First-principles data

## MgZnSe2 (space group Pmn21), Va_{Zn}, defect formation energy minimized over growth conditions
r2SCAN+rVV10 with HSE06 band edges results
midgap formation energy: 1.42 eV

## BaGeTeO6 (space group P312), Ba vacancy, in the growth that favours it most
r2SCAN with HSE06 band edges results
midgap formation energy: 3.34 eV

## CuAu-ordered GaAlN2 (space group P-4m2), N_{Ga}, defect formation energy minimized over growth conditions
r2SCAN with HSE06 band edges results
midgap formation energy: 9.21 eV

## SrY2Si3O10 (space group P-1), P on Si's site, site 2i at 0.38 0.76 0.63, in the growth that favours it most
r2SCAN with HSE06 band edges results
remark: further charges may be stable
midgap formation energy: 0.02 eV

## Mg6Se5S (space group C2/m), Al on Mg's site, site 4i at 0.26 0 0.75, in the growth that favours it most
r2SCAN with HSE06 band edges results
midgap formation energy: 0.07 eV

## cubic cadmium(II) sulfide (space group F-43m), Mo_{i}, defect formation energy minimized over growth conditions
r2SCAN with HSE06 band edges results
remark: further charges may be stable
midgap formation energy: 2.93 eV

## Ruddlesden-Popper Sr2HfO4, La_{Sr}, defect formation energy minimized over growth conditions
r2SCAN with HSE06 band edges results
remark: further charges may be stable; The perfect crystal gains by a distortion that a defect or a carrier set off in another calculation, so it is probably unstable at 0 K, and these numbers are for the undistorted form
midgap formation energy: -1.46 eV

## Lu5GaS9 (space group P-1), S_{Ga}, defect formation energy minimized over growth conditions
r2SCAN with HSE06 band edges results
remark: further charges may be stable
midgap formation energy: 1.89 eV

## Cu2MgSiTe4 (space group I-42m), Cu-site Ho, growth conditions giving the lowest defect formation energy
r2SCAN+rVV10 with HSE06 band edges results
remark: further charges may be stable
midgap formation energy: 2.98 eV

## Cu2In2SeS3 (space group C2), In vacancy, in the growth that favours it most
r2SCAN with HSE06 band edges results
remark: further charges may be stable
midgap formation energy: 2.15 eV

## Cd3BeTe4 (space group I-42m), F_{Te}, defect formation energy minimized over growth conditions
r2SCAN+rVV10 with HSE06 band edges results
midgap formation energy: 2.20 eV

## Mg2Pt3O8 (space group C2/m), Pt on Mg's site, in equilibrium with the phases into which the crystal would decompose
r2SCAN with HSE06 band edges results
midgap formation energy: 2.19 eV

## Nb3SBr7 (space group P3m1), interstitial H, in the growth that favours it most
r2SCAN+rVV10 with HSE06 band edges results
midgap formation energy: 1.44 eV

## tetragonal barium molybdate(VI), Cl_{O}, defect formation energy minimized over growth conditions
r2SCAN with HSE06 band edges results
midgap formation energy: 1.11 eV

## BiScTe3 (space group R3m), Sn_{Bi}, defect formation energy minimized over growth conditions
r2SCAN+rVV10 with HSE06 band edges results
midgap formation energy: -0.46 eV

## o-hafnium dioxide (space group Pca21), Va_{Hf}, defect formation energy minimized over growth conditions
r2SCAN with HSE06 band edges results
midgap formation energy: 1.60 eV

## In2Ti2O7 (space group C2/m), Ti vacancy, in the growth that favours it most
r2SCAN with HSE06 band edges results
remark: further charges may be stable
midgap formation energy: 6.02 eV

## SrLaGa3O7 (space group Cmm2), F_{O}, Wyckoff 4d, x = 0.15, y = 0, z = 0.81, most favourable chemical potentials for this defect
r2SCAN with HSE06 band edges results
midgap formation energy: -0.17 eV

## K8At5Br3 (space group R-3m), O_{Br}, defect formation energy minimized over growth conditions
r2SCAN+rVV10 with HSE06 band edges results
midgap formation energy: 1.42 eV

## Sn(IO3)4 (space group P-1), Cl on O's site, site 2i at 0.27 0.14 0.55, in equilibrium with the phases into which the crystal would decompose
r2SCAN+rVV10 with HSE06 band edges results
midgap formation energy: 2.06 eV

## Ga3AlN4 (space group Cm), O_{N}, at (0.44, 0, 0.77) on Wyckoff site 2a, growth optimized to form this defect
r2SCAN with HSE06 band edges results
remark: further charges may be stable
midgap formation energy: 0.41 eV

## LiCuCO3 (space group P21/c), Cu_{i}, defect formation energy minimized over growth conditions
r2SCAN with HSE06 band edges results
remark: further charges may be stable
midgap formation energy: 3.26 eV

## Bi2Se2S (space group R3m), Pb_{Bi}, at (0, 0, 0.2) on Wyckoff site 3a, growth optimized to form this defect
r2SCAN+rVV10 with HSE06 band edges results
midgap formation energy: 0.17 eV

## Ag2InGaSe4 (space group I-4), In_{Ga}, defect formation energy minimized over growth conditions
r2SCAN+rVV10 with HSE06 band edges results
midgap formation energy: 0.06 eV

## perovskite YGaO3 (space group Pnma), Y on Ga's site, in the growth that favours it most
r2SCAN with HSE06 band edges results
midgap formation energy: 1.54 eV

## BiSb7Te12 (space group C2/m), Sn on Sb's site, site 8j at 0.15 0.38 0.19, in the growth that favours it most
r2SCAN+rVV10 with HSE06 band edges results
midgap formation energy: -0.19 eV

## InAsSe3 (space group C2/m), N_{Se}, 4i site at (0.43, 0, 0.81), under the growth conditions most favorable for the defect
r2SCAN+rVV10 with HSE06 band edges results
remark: further charges may be stable
midgap formation energy: 2.61 eV

## half-Heusler NbRuSb, Sn_{Sb}, defect formation energy minimized over growth conditions
r2SCAN with HSE06 band edges results
midgap formation energy: 0.20 eV

## YAG (Y3Al5O12) (space group Ia-3d), interstitial O, in the growth that favours it most
r2SCAN with HSE06 band edges results
remark: further charges may be stable
midgap formation energy: 3.21 eV

## Y4Zr3O12 (space group P-1), interstitial O, in the growth that favours it most
r2SCAN with HSE06 band edges results
midgap formation energy: -0.05 eV

## antiperovskite Sr3SnO (space group Pm-3m), Cl_{O}, defect formation energy minimized over growth conditions
r2SCAN+rVV10 with HSE06 band edges results
midgap formation energy: 1.17 eV

## YCuTeS (space group P21/c), Y_{Cu}, defect formation energy minimized over growth conditions
r2SCAN with HSE06 band edges results
remark: further charges may be stable
midgap formation energy: 2.47 eV